Simulation summary

When Ga₂Al₃Sb₅ in Imm2 (-0.75% equibiaxial strain in (100)) is calculated with PET-OMAD-S+D3(BJ) (machine-learned potential), the strain energy is 1.113 meV atom⁻¹ and the avg. in-plane stress (+ = tension) is -0.834 GPa. We ran vdW-DF-cx on WMoO₆ in P4/n (uniaxially strained by -1.5% along [100]) and found that its strain energy is 1.646 meV atom⁻¹ and its uniaxial stress (tension positive) is -2.638 GPa. When Sn₂GeSeTe₂ in P-3m1 (under biaxial strain of +1.6% in the (0001) plane, other dimensions fixed) is calculated with PET-OMAD-S (machine-learned potential), the strain energy is 4.371 meV atom⁻¹ and the avg. in-plane stress (+ = tension) is 1.581 GPa. When Ga₂TeS in R-3m (-1% equibiaxial strain in (10-10)) is calculated with PET-OMat-S (machine-learned potential), the strain energy is -0.177 meV atom⁻¹ and the avg. in-plane stress (+ = tension) is 0.067 GPa. We ran PBE on In₃GaAsSb₃ in Pmm2 (sheared by +1.8% between the [100] and [010] axes) and found that its strain energy is 0.463 meV atom⁻¹ and its τ is 0.253 GPa. We ran MACE-MPA-0+D3(BJ) (machine-learned potential) on InGaS₂ in P-6m2 (+3% equibiaxial strain in (0001)) and found that its strain energy is 13.80 meV atom⁻¹ and its avg. in-plane stress (+ = tension) is 2.851 GPa. We ran PBE on monoclinic barium bismuthate in C2/m (uniaxially strained by -0.5% along [010]) and found that its strain energy is 0.179 meV atom⁻¹ and its uniaxial stress (tension positive) is -0.663 GPa. We ran rSCAN on SiGe in Pmma (uniaxially strained by +2.4% along [001]) (remark: doubtful: it includes the strain energy of another functional's geometry) and found that its strain energy is 7.922 meV atom⁻¹.